{"compound": "HfO2", "space_group": "Pca21", "system": "F on O's site next to Ti on Hf's site, charge -1, spin 1, on the O site with 3 Hf at a mean 2.10 Å, about C1 symmetry, nucleus: Hf with 7 O at 2.06 to 2.22 Å, 3.37 Å from the atom with the most spin", "method": "HSE06", "remark": "hardly checked against measurements for such a metal; the electron may be partly the host's own; the isotropic part lacks core polarization", "¹⁷⁷Hf principal hyperfine coupling constant (smallest in magnitude) [MHz]": 3.90, "¹⁷⁷Hf principal hyperfine coupling constant (middle by magnitude) [MHz]": 4.31, "principal component of A(¹⁷⁷Hf) with the largest absolute value [MHz]": 4.36}
{"compound": "zirconium diboride", "space_group": "P6/mmm", "system": "potassium diffusing by the vacancy mechanism, replacing zirconium, with a zirconium-site vacancy as its partner", "method": "RPBE on r²SCAN geometries", "remark": "not checked against measurements; may not be converged with the cell's size", "impurity–vacancy binding energy (positive if attractive) [eV]": -0.28}
{"compound": "reactant complex of the gas-phase ligand exchange Ni(CH2CHCH2)Cp + In(CH3)3 → Ni(CH3)Cp + In(CH2CHCH2)(CH3)2", "system": "singlet spin state", "method": "PW6B95-D3(BJ)//ωB97X-D3(BJ)", "remark": "not checked against measurements", "ΔH(298 K) relative to separated reactants [kJ mol⁻¹]": -33.8}
{"compound": "(111) surface of TiN with a full NH overlayer where the next nitrogen layer would lie", "system": "C atom (in C6H18N3Zr; bonded to 3 H and N; one of 6 alike) of the adsorbed product of the step N-H* + Zr(NMe2)4 → N-Zr(NMe2)3* + HNMe2, adsorbed at an areal density of 1.08/nm²", "method": "r²SCAN+rVV10", "remark": "an idealized termination; the product may have lower forms", "C-H bond length (min) [Å]": 1.09, "maximum C–H bond length [Å]": 1.11, "length of the C–N bond [Å]": 1.45, "z coordinate relative to the highest non-hydrogen atom of the slab without adsorbate [Å]": 3.5}
{"compound": "a single Bi adatom on Ru(0001)", "method": "RPBE", "remark": "the same calculation in r2SCAN+rVV10 missed its lab check on barriers", "lowest-barrier direction's hop activation energy [eV]": 0.096}
{"compound": "a-In-Ga-O (cation ratio In:Ga = 3:1)", "system": "O atom (bonded to 2 In and 1 Ga; 3.64 Å from the defect) at interstitial H (charge +1; as a hydroxyl; nearest metals In at 2.4 Å, In at 2.6 Å, Ga at 2.8 Å, In at 2.8 Å and In at 3.0 Å)", "method": "r²SCAN", "remark": "such values missed their lab check; a learned potential made the glass; includes a lasting rearrangement of the glass", "¹⁷O quadrupole coupling constant (C_Q) [MHz]": 5.21, "ηQ": 0.28}
{"compound": "gaseous CoCp(SMe2)", "system": "name: (cyclopentadienyl)(dimethyl sulfide)cobalt", "method": "binary-encounter-Bethe (BEB) theory on G0W0 levels//ωB97X-D3(BJ)", "remark": "not checked against measurements", "total electron-impact ionization cross section at 8 eV [Å²]": 0.522, "total electron-impact ionization cross section at 10 eV [Å²]": 1.65, "total electron-impact ionization cross section at 12 eV [Å²]": 2.96, "total electron-impact ionization cross section at 15 eV [Å²]": 5.80, "total electron-impact ionization cross section at 20 eV [Å²]": 11.3, "total electron-impact ionization cross section at 30 eV [Å²]": 19.5}
{"compound": "amorphous SiO2 with 4.1 OH per nm²", "system": "reaction (O)2ZrCl2* + H2O → (O)2ZrCl(OH)* + HCl (co-reactant's ligand exchange; following O-H* + ZrCl4 → O-ZrCl3* + HCl and then O-H* + O-ZrCl3* → (O)2ZrCl2* + HCl; the grafted Zr is bonded to two O and one OH of the surface), 1.45 nm² cell", "method": "r²SCAN+rVV10", "remark": "one patch of a glass that a learned potential made", "ZPVE correction to ΔE‡ referenced to the adsorbed reactants [eV]": -0.14, "zero-point energy correction to the transition-state energy relative to the separated reactants [eV]": -0.04, "ΔZPVE from isolated reactants to isolated products [eV]": -0.07}
{"compound": "Mg/Sn co-substituted GaN in the layered hexagonal phase, kept flat, with cation-site fractions of 8.33% and 8.33%, respectively", "system": "zero external stress, random alloy modelled by one Ga₄₀Mg₄Sn₄N₄₈ SQS", "method": "LDA", "remark": "not checked against measurements", "unit-cell edge length a [Å]": 3.330, "cell parameter c [Å]": 4.653}
{"compound": "unfunctionalized (0001) face of hexagonal La₂O₃", "system": "N atom (bonded to 2 C and Hf) of intact adsorbed Hf(NMe2)4, adsorbed at an areal density of 0.83/nm²", "method": "r²SCAN ΔSCF on r²SCAN+rVV10 geometries", "remark": "not checked against measurements; a little less sure, as it converged slowly", "ΔEB(N 1s) vs. N bonded to 2 C and 1 Hf in Hf(NMe2)4(g) [eV]": -1.19, "part of the N 1s core-level shift arising from screening of the core hole, referenced to N bonded to 2 C and Hf in tetrakis(dimethylamino)hafnium vapor [eV]": -0.88}
{"compound": "3C-silicon carbide", "space_group": "F4̄3m", "system": "Coᵢ, 1E20 defects/cc, defect charge -1, free-carrier scattering off", "method": "PBEsol (partly with r²SCAN force constants) + T-matrix and Boltzmann transport", "remark": "the same calculation in r2SCAN missed its lab check on dopants that give free carriers; the defect's scattering is probably a little low", "mode-averaged phonon-defect scattering rate at 2 THz with only the interatomic force constants (IFCs) perturbed [ns⁻¹]": 0.089, "mode-averaged phonon-defect scattering rate at 3 THz with only the interatomic force constants (IFCs) perturbed [ns⁻¹]": 0.50, "mode-averaged phonon-defect scattering rate at 4 THz with only the interatomic force constants (IFCs) perturbed [ns⁻¹]": 1.7, "mode-averaged phonon-defect scattering rate at 6 THz with only the interatomic force constants (IFCs) perturbed [ns⁻¹]": 10, "mode-averaged phonon-defect scattering rate at 8 THz with only the interatomic force constants (IFCs) perturbed [ns⁻¹]": 47, "mode-averaged phonon-defect scattering rate at 12 THz with only the interatomic force constants (IFCs) perturbed [ns⁻¹]": 39}
{"compound": "transition state of the gas-phase oxidative addition Ir(hfac)(CO)2 + H2O → IrH(hfac)(OH)(CO)2", "system": "singlet path; hfac: hexafluoroacetylacetonate", "method": "ωB97X-D3(BJ)", "O-H distance (breaking bond) [Å]": 1.38, "Mayer bond order for the O-H bond being cleaved": 0.38, "Ir···O separation in the nascent bond [Å]": 2.07, "Mayer bond order between the bond-forming Ir and O atoms": 0.59, "Ir···H separation in the nascent bond [Å]": 1.65, "Mayer bond order between the bond-forming Ir and H atoms": 0.60}
{"compound": "lone Sn adatom on stepped Pt(111) at the B step (triangular microfacet)", "method": "r²SCAN+rVV10", "remark": "this method missed its lab check on barriers; the slab's magnetism may be an artefact", "upper-terrace diffusion barrier (hopping) [eV]": 0.224, "migration barrier along the step bottom, by hopping [eV]": 0.387, "barrier for adatom descent by rolling over the step edge, from the upper-edge site [eV]": 0.463, "step-edge (Ehrlich–Schwoebel) barrier for interlayer hopping, descent saddle minus terrace saddle [eV]": 0.359, "activation energy for step descent via the exchange mechanism, starting at the upper edge [eV]": 0.703, "Schwoebel barrier for exchange at the step edge (descent saddle less terrace saddle) [eV]": 0.598}
{"compound": "diamond-cubic germanium", "system": "Pd(Ge), overall spin moment 1 μB when the defect charge is -1, 0 μB when it is -2", "method": "DD-r²SCAN", "remark": "the spin is unsure", "(2-/-) CTL above the VBM [eV]": 0.63, "(2-/-) CTL below the CBM [eV]": 0.08}
{"compound": "C on Si's site with added H near the interface of nitrided SiO2 on the polar faces of 4H-SiC", "system": "3.2 Å into the 4H-SiC from interface 1, the Si face, (0001), of 4H-SiC against nitrided SiO2", "method": "TASK", "remark": "one site in one model; the passivant doesn't stay bonded at the defect; the same calculation in HSE06 missed its lab check", "thermodynamic charge-state transition energy (+1/0) measured from the valence band top of 4H-SiC [eV]": 1.30, "thermodynamic charge-state transition energy (0/-1) measured from the valence band top of 4H-SiC [eV]": 1.65}
{"compound": "transition state for diffusion of O into the N-terminated ε-TaN(10-11) surface", "system": "1.2 × 10¹⁴ O atoms/cm², between the preferred adsorption site and the preferred site up to 2.15 Å below the surface", "method": "rev-vdW-DF2", "O height above the topmost atoms of the clean surface [Å]": -0.82, "distance from the oxygen atom to its nearest tantalum neighbor [Å]": 1.95, "distance from the oxygen atom to its nearest nitrogen neighbor [Å]": 2.31, "O Bader charge [e]": -1.18}
{"compound": "N diffusion along the Σ11 (113)[1-10] symmetric tilt grain boundary in bcc Mo", "method": "PBEsol", "remark": "the same calculation in r2SCAN missed its lab check", "ΔE for moving the solute from its most stable bulk Mo site to the segregation site (negative = downhill) [eV]": -2.50}
{"compound": "HfZrO4", "space_group": "Pc", "system": "W on Hf's site next to a vacancy of O, polar orthorhombic phase, Hf and Zr in alternate (001) planes, charge -1, spin 1/2, on the O site with 1 Hf and 2 Zr at a mean 2.11 Å, about C1 symmetry, nucleus: W with 5 O at 2.02 to 2.28 Å and 1 Zr at 2.81 Å, part of the defect and with the most spin", "method": "PBEsol on HSE06 geometries", "remark": "transition-metal guests' couplings missed their lab check; this charge is never the stable one; the ground state is unsure; the orbital term is left out, and may be large; the isotropic part lacks core polarization", "¹⁸³W anisotropic HFCC (A∥ − A_iso)/2 [MHz]": -20.8}
{"compound": "cubic boron arsenide", "space_group": "F4̄3m", "system": "As(B)-V(B) pair, ground-state structure at each charge state q", "method": "HSE06", "remark": "not checked against measurements", "ε(0/-1) − E_VBM at ΔV/V = -1.5% (hydrostatic) [eV]": 0.748, "ε(0/-1) − E_VBM at ΔV/V = +1.5% (hydrostatic) [eV]": 0.759, "charge transition level ε(0/-1) relative to the VBM at -2% biaxial strain in the (001) plane, most favorable defect orientation [eV]": 0.748, "charge transition level ε(0/-1) relative to the VBM at +2% biaxial strain in the (001) plane, most favorable defect orientation [eV]": 0.637, "thermodynamic transition level (0/-1) relative to the valence band maximum, uniaxial stress along [110] giving -1% strain, energetically preferred orientation [eV]": 0.730, "thermodynamic transition level (0/-1) relative to the valence band maximum, uniaxial stress along [110] giving +1% strain, energetically preferred orientation [eV]": 0.719}
{"compound": "reaction AlH3(N(CH3)3)* → AlH2(N(CH3)3)* + H* on Al/Ni-terminated NiAl(110) precovered with 1.2 iPr-dad per nm²", "system": "1.64 nm² cell, iPr-dad: 1,4-diisopropyl-1,4-diazabutadiene", "method": "RPBE//rev-vdW-DF2", "activation energy from the adsorbed reactant [eV]": 0.10, "transition-state energy referenced to the vapor-phase reactant [eV]": -0.03}
{"compound": "wurtzite zinc oxide", "system": "Liᵢ, charge +1, C3v symmetry, atom: the defect's Li, with 3 O and 6 Zn as neighbours", "method": "HSE06 at r²SCAN's lattice", "highest local vibrational mode (LVM) frequency with only this atom allowed to move [cm⁻¹]": 510}
{"compound": "HfO₂/nitrided SiO₂/Si(001)", "system": "Hf atom (bonded to 3 O at 1.90 to 2.29 Å and 2 N at 2.05 to 2.22 Å; 0.5 Å into the amorphous SiO2 from the SiO2/HfO2 interface nearest the channel's lower face) in a stack", "method": "HSE06", "remark": "one small model of the interface", "net charge on Hf from ground-state IAO population analysis [e]": 1.53}
{"compound": "V_In near the Al₂O₃/In₀.₅Ga₀.₅As(110) interface", "system": "2.6 Å into the In0.5Ga0.5As from interface 2, the lower (110) face of In0.5Ga0.5As against Al2O3, at a site bonded to 4 As, Fermi level at the VBM of In0.5Ga0.5As, against tetragonal In", "method": "HISS", "remark": "one site in one model; the defect moves or rebonds away from this site; a hybrid's energy for a metal is a doubtful reference; not checked against measurements", "E_form(q = +2) [eV]": 2.03, "E_form(q = +1) [eV]": 1.75}
{"compound": "rhodium silicide", "space_group": "Pnma", "system": "Ag(Si)", "method": "RPBE on r²SCAN geometries", "remark": "not checked against measurements", "solution energy of Ag relative to bulk Ag and bulk Si [eV]": 3.28}
{"compound": "O vacancy with 2 N in place of 2 O beside it near the interface of orthorhombic HfO2(100) on amorphous SiO2", "system": "orthorhombic HfO₂ side, distance to interface 1 = 0.3 Å", "method": "HSE06", "remark": "one site in one model", "integrated spin density in charge state +4 [Bohr magnetons]": 0.00}
{"compound": "zirconium disilicide", "space_group": "Cmcm", "system": "Na dissolved, Δμi ≤ 0 and vacancy E_f ≥ 0 as the only bounds on the rich limits, no limits from other compounds", "method": "PBEsol on r²SCAN geometries", "remark": "not checked against measurements", "equilibrium Ea for interstitial diffusion from the ground-state site, Zr-rich [eV]": 4.62, "equilibrium Ea for interstitial diffusion from the ground-state site, Si-rich [eV]": 4.30}
{"compound": "β-Si₃N₄(0001) with NH₂ and NH coverages of 6.0 and 6.0 nm⁻²", "system": "band of the Si-N stretch of NH2 bonded to Si (mixed with the motion of the slab's own bonds; the lower in wavenumber of 2 such; one mode per cell) at the reacting site after the step N-H* + Hf(NEtMe)4 → N-Hf(NEtMe)3* + HNEtMe, computational cell 1.5 nm² in area", "method": "rev-vdW-DF2", "remark": "not checked against measurements; the product may have lower forms; less sure, as it couples to atoms that were held", "surface-normal component of the infrared intensity per cell [km/mol]": 18}
{"compound": "substitutional Ge_(1−x)Mg_x (Fd-3m, x = 3.12%, [Mg] = 1.4×10²¹ cm⁻³)", "system": "periodically repeated neutral dopants, lattice constants fixed at the undoped r2SCAN values, no SOC, L-point conduction band edge", "method": "TASK on r²SCAN geometries", "remark": "the same calculation in HSE06 missed its lab check", "Moss–Burstein shift from rigid-band doping of the pure host to the same hole concentration [eV]": 1.384, "optical hole mass with EF shifted rigidly in the undoped host bands to give the same hole count [mₑ]": 0.341, "unscreened free-carrier plasma energy from rigid emptying of the undoped host's valence bands to the same hole concentration [eV]": 3.32}
{"compound": "a 3-atom Nb cluster on bare MgO(100)", "system": "lowest form found, unreacted with the surface", "method": "PBEsol", "remark": "the same calculation in r2SCAN+rVV10 missed its lab check", "binding energy per atom relative to isolated adatoms (positive = bound) [eV]": 2.61, "reaction energy for cluster(N) → cluster(N−1) + isolated adatom, all adsorbed [eV]": 3.25, "formation energy per atom relative to the bulk metal [eV]": 3.36}
{"compound": "isolated Ti adatom on Cu(111) under 1.5% biaxial compressive strain", "method": "r²SCAN+rVV10", "d_min(adatom–Cu) at the saddle point of the lowest-energy hopping path [Å]": 2.46, "height h at the TS of the most favorable hop, above the top atom of the clean surface [Å]": 1.94, "net Bader charge at the saddle point of the lowest-energy hopping path [e]": 0.98, "adatom local spin magnetic moment, magnitude, by Hirshfeld analysis at the saddle of the minimum-barrier hop [Bohr magnetons]": 1.90}
{"compound": "cubic yttrium oxide", "system": "Al(Y)-Si(Y) pair, charge 0, spin 1/2, on the Y site with 6 O at a mean 2.28 Å and the Y site with 6 O at a mean 2.28 Å, about C1 symmetry, nucleus: Y with 6 O at 2.20 to 2.72 Å, with the most spin", "method": "PBEsol on HSE06 geometries", "remark": "this charge is never the stable one", "site spin magnetisation (Voronoi-cell integration) [electrons]": 0.216}
{"compound": "polar orthorhombic HfO₂(001) thin film (space group Pca2_1) with silicon-terminated NiSi₂(001) top and bottom electrodes shorted together", "system": "idealized single-domain stack with sharp interfaces, film of 8 cation planes, its in-plane lattice imposed on NiSi₂ (CaF2 prototype), polarization taken as the change from cubic fluorite", "method": "LDA on r²SCAN+rVV10 geometries", "remark": "the same calculation in r2SCAN+rVV10 missed its lab check; the electrode is strained by up to 6.7%; an electrode reconstructed; includes any change in the interface's bonding", "ferroelectric modulation of the electron barrier height (polarisation away from minus towards the electrode) [eV]": 0.06}